Computed values

| Crystal | Space group | Method | Result |
|---|---|---|---|
| Zr2Cu2Sn | P4/mbm | r2SCAN | imaginary part of the interband dielectric function at 3 eV 13; imaginary part of the interband dielectric function at 5 eV 10 |
| Pd$_{21}$Y$_2$Si$_6$ | Fm$\bar{3}$m, No. 225 | r2SCAN | imaginary part of the interband dielectric function at 0.5 eV 46; imaginary part of the interband dielectric function at 0.75 eV 30; imaginary part of the interband dielectric function at 1 eV 27; imaginary part of the interband dielectric function at 1.25 eV 36; imaginary part of the interband dielectric function at 1.5 eV 29; imaginary part of the interband dielectric function at 2 eV 19 |
| GaHf$_4$Si$_3$ | Pmm2, No. 25 | r2SCAN | imaginary part of the interband dielectric function at 3 eV 15; imaginary part of the interband dielectric function at 5 eV 10 |
| CoGe | P63/mmc | r2SCAN | imaginary part of the interband dielectric function at 3 eV 9.6; imaginary part of the interband dielectric function at 5 eV 17 |
| Sn$_2$InPd$_2$ | Pmmn, No. 59 | r2SCAN | imaginary part of the interband dielectric function at 0.5 eV 58; imaginary part of the interband dielectric function at 0.75 eV 42; imaginary part of the interband dielectric function at 1 eV 37; imaginary part of the interband dielectric function at 1.25 eV 36; imaginary part of the interband dielectric function at 1.5 eV 30; imaginary part of the interband dielectric function at 2 eV 24 |
| W$_3$La$_2$Si$_4$ | P2$_1$/c, No. 14 | r2SCAN | imaginary part of the interband dielectric function at 0.5 eV 69; imaginary part of the interband dielectric function at 0.75 eV 41; imaginary part of the interband dielectric function at 1 eV 34; imaginary part of the interband dielectric function at 1.25 eV 27; imaginary part of the interband dielectric function at 1.5 eV 22; imaginary part of the interband dielectric function at 2 eV 19 |
| Tl$_4$SeS$_2$ | Cmcm, No. 63 | r²SCAN+rVV10 | imaginary part of the interband dielectric function at 3 eV 8.2; imaginary part of the interband dielectric function at 5 eV 9.5 |
| Rh2NbSn | I4/mmm | r2SCAN | imaginary part of the interband dielectric function at 3 eV 24; imaginary part of the interband dielectric function at 5 eV 10 |
| Cu$_6$Pd$_6$La | Immm, No. 71 | r2SCAN | imaginary part of the interband dielectric function at 0.5 eV 99; imaginary part of the interband dielectric function at 0.75 eV 44; imaginary part of the interband dielectric function at 1 eV 24; imaginary part of the interband dielectric function at 1.25 eV 24; imaginary part of the interband dielectric function at 1.5 eV 26; imaginary part of the interband dielectric function at 2 eV 18 |
| ZnCuTi | P4/nmm, No. 129 | r2SCAN | imaginary part of the interband dielectric function at 3 eV 11; imaginary part of the interband dielectric function at 5 eV 7.7 |
| In$_6$AgSr$_2$ | C2/m, No. 12 | r2SCAN | imaginary part of the interband dielectric function at 3 eV 11; imaginary part of the interband dielectric function at 5 eV 3.1 |
| PdGe$_2$ | Pnnm, No. 58 | r2SCAN | imaginary part of the interband dielectric function at 3 eV 24; imaginary part of the interband dielectric function at 5 eV 8.0 |
| Al$_2$Zn$_3$Ca | P6/mmm, No. 191 | r2SCAN | imaginary part of the interband dielectric function at 0.5 eV 32; imaginary part of the interband dielectric function at 0.75 eV 44; imaginary part of the interband dielectric function at 1 eV 52; imaginary part of the interband dielectric function at 1.25 eV 47; imaginary part of the interband dielectric function at 1.5 eV 39; imaginary part of the interband dielectric function at 2 eV 34 |
| SnGaAg$_2$Sr | Imm2, No. 44 | r2SCAN | imaginary part of the interband dielectric function at 0.5 eV 29; imaginary part of the interband dielectric function at 0.75 eV 21; imaginary part of the interband dielectric function at 1 eV 20; imaginary part of the interband dielectric function at 1.25 eV 18; imaginary part of the interband dielectric function at 1.5 eV 18; imaginary part of the interband dielectric function at 2 eV 22 |
| ZnPt$_2$Pa | R$\bar{3}$m, No. 166 | r2SCAN | imaginary part of the interband dielectric function at 0.5 eV 58; imaginary part of the interband dielectric function at 0.75 eV 45; imaginary part of the interband dielectric function at 1 eV 29; imaginary part of the interband dielectric function at 1.25 eV 23; imaginary part of the interband dielectric function at 1.5 eV 25; imaginary part of the interband dielectric function at 2 eV 22 |
| Ca$_2$B$_5$ | C2/c, No. 15 | r2SCAN | imaginary part of the interband dielectric function at 0.5 eV 37; imaginary part of the interband dielectric function at 0.75 eV 14; imaginary part of the interband dielectric function at 1 eV 6.9; imaginary part of the interband dielectric function at 1.25 eV 4.9; imaginary part of the interband dielectric function at 1.5 eV 8.4; imaginary part of the interband dielectric function at 2 eV 12 |
| Cu$_5$IrMg$_6$ | Cmmm, No. 65 | r2SCAN | imaginary part of the interband dielectric function at 0.5 eV 106; imaginary part of the interband dielectric function at 0.75 eV 60; imaginary part of the interband dielectric function at 1 eV 35; imaginary part of the interband dielectric function at 1.25 eV 21; imaginary part of the interband dielectric function at 1.5 eV 16; imaginary part of the interband dielectric function at 2 eV 14 |
| PtSrSb$_2$ | P2$_1$/m, No. 11 | r²SCAN+rVV10 | imaginary part of the interband dielectric function at 3 eV 9.7; imaginary part of the interband dielectric function at 5 eV 7.5 |
| VNb$_3$ | Fm$\bar{3}$m, No. 225 | r2SCAN | imaginary part of the interband dielectric function at 3 eV 20; imaginary part of the interband dielectric function at 5 eV 15 |
| Ra2PtScO6 | Fm-3m | r2SCAN | imaginary part of the interband dielectric function at 3 eV 0.86; imaginary part of the interband dielectric function at 5 eV 5.9 |
| In$_3$AgZr$_5$ | P6$_3$/mcm, No. 193 | r2SCAN | imaginary part of the interband dielectric function at 0.5 eV 50; imaginary part of the interband dielectric function at 0.75 eV 40; imaginary part of the interband dielectric function at 1 eV 35; imaginary part of the interband dielectric function at 1.25 eV 26; imaginary part of the interband dielectric function at 1.5 eV 22; imaginary part of the interband dielectric function at 2 eV 15 |
| AlNi$_4$La$_2$Si | P$\bar{3}$m1, No. 164 | r2SCAN | imaginary part of the interband dielectric function at 3 eV 11; imaginary part of the interband dielectric function at 5 eV 6.9 |
| SnAs3 | Pmm2 | r2SCAN | imaginary part of the interband dielectric function at 0.5 eV 30; imaginary part of the interband dielectric function at 0.75 eV 14; imaginary part of the interband dielectric function at 1 eV 13; imaginary part of the interband dielectric function at 1.25 eV 20; imaginary part of the interband dielectric function at 1.5 eV 31; imaginary part of the interband dielectric function at 2 eV 29 |
| Zn$_2$Pt$_8$W | C2/m, No. 12 | r2SCAN | imaginary part of the interband dielectric function at 0.5 eV 109; imaginary part of the interband dielectric function at 0.75 eV 61; imaginary part of the interband dielectric function at 1 eV 46; imaginary part of the interband dielectric function at 1.25 eV 38; imaginary part of the interband dielectric function at 1.5 eV 37; imaginary part of the interband dielectric function at 2 eV 40 |